First-principles data

Q: What does GGA-PBEsol give for monoclinic HfPtNi₂Si₄ (Pm, monoclinic)?
A: The heat of formation is -0.56 eV/atom.